compound; symmetry; functional; worst-axis ρ_0λ [×10⁻¹⁶ Ω m²]
Ag15InAl4; P4/mmm; r2SCAN; 10.9